{"compound": "LaMn2SiN", "space_group": "Cmcm", "method": "PBEsol", "formation energy [eV per atom]": -0.79}
{"compound": "TiZrBi", "space_group": "P4/nmm", "method": "PBEsol", "formation energy [eV per atom]": -0.19}
{"compound": "Ti4VIn3", "space_group": "I4/mmm", "method": "HSE06", "formation energy [eV per atom]": -0.15}
{"compound": "B5AlSb3As3", "space_group": "P3m1", "method": "MACE-MPA-0 (machine-learned potential)", "formation energy [eV per atom]": 0.22}
{"compound": "MgAg2TiSe4", "space_group": "I-4", "method": "r2SCAN+D3(BJ)", "formation energy [eV per atom]": -0.82}
{"compound": "Be2CdSe3", "space_group": "Cc", "method": "PET-OMAD-S+D3(BJ) (machine-learned potential)", "formation energy [eV per atom]": -0.65}
{"compound": "AsSe2", "space_group": "R-3m", "method": "HSE06+D3(BJ)", "formation energy [eV per atom]": 0.02}
{"compound": "NpAs2 (neptunium diarsenide)", "space_group": "Cmce", "method": "r2SCAN", "formation energy [eV per atom]": -0.94}
{"compound": "TaRuFe2", "space_group": "P4/mmm", "method": "LDA", "remark": "doubtful", "formation energy [eV per atom]": -0.12}
{"compound": "Zr2PtS2Se4", "space_group": "P3m1", "method": "r2SCAN+D3(BJ)", "formation energy [eV per atom]": -1.30}
{"compound": "Fe9Al2Pt", "space_group": "P-3m1", "method": "PET-OMat-S (machine-learned potential)", "formation energy [eV per atom]": -0.14}
{"compound": "In2B2PSb3", "space_group": "R3m", "method": "PET-OMAD-S (machine-learned potential)", "formation energy [eV per atom]": 0.29}